First-principles data

At the DFT (PBE) level, a 2D sheet of NbW₃S₈ (uniaxial Δa/a0 = +1.2%, with a the shortest lattice vector) shows a workfunction of 5.76 eV.
Measurements on PbTiO3 (P4mm) at ambient pressure find an electronic permittivity of 6.25. Measurements on PbTiO3 (tetragonal, P4mm) at ambient pressure find a refractive index of 2.75 (at 589 nm). According to DFT (PBE), cubic PbTiO3 [Pm-3m] (at 3 GPa) has a lowest zone-center optical phonon frequency (negative if imaginary) of -161.9 1/cm, a direction-averaged optical dielectric constant of 8.507, a directionally averaged long-wavelength refractive index of 2.917 and a birefringence n∥ − n⊥ relative to the optic axis of 0.000.
According to DFT (PBE), NaAuSe [Cmme] (same cell size and shape as InAuSe) has a mean nearest-neighbour (NN) spacing of 2.636 angstrom and an average of the 4 shortest interatomic distances from the Na site of 3.016 angstrom.
According to DFT (PBE), RuSi₂ [I4/mmm] (same cell size and shape as RuAl₂) has an average DOS within approximately ±0.2 eV of the Fermi level of 0.770 states/eV per atom and an average vF of 4.495 10⁵ m/s.
According to r2SCAN meta-GGA, TiMoRu₃Co₃ [Pm] has an average DOS within approximately ±0.2 eV of the Fermi level of 1.063 states/eV per atom.
At the PET-OMAD-S (machine-learned potential) level, CsCl-type CsBr shows a mean atomic volume of 38.1 Å^3/atom.
As measured, unstrained MnS (α, Fm-3m) has a density of 3.99 g/cm³ (pycnometry). According to DFT (PBEsol), MnS [R3̄m] ((101̄0) in-plane biaxial strain of +1.5%) has a lattice parameter a of 3.557 angstrom, a unit-cell edge length c of 8.782 angstrom, a mass density of 4.447 g cm⁻³, a mean nearest-neighbour (NN) spacing of 2.517 angstrom, a shortest S nearest-neighbour distance of 2.517 angstrom and a longest S–neighbour distance in the first coordination sphere of 2.541 angstrom.
In experiments on SiO2 (alpha, P3121), the formation enthalpy is -910.94 kJ/mol (298 K). At the DFT (PBEsol) level, orthorhombic tridymite (SiO₂) [C222₁] shows a heat of formation of -2.88 eV/atom.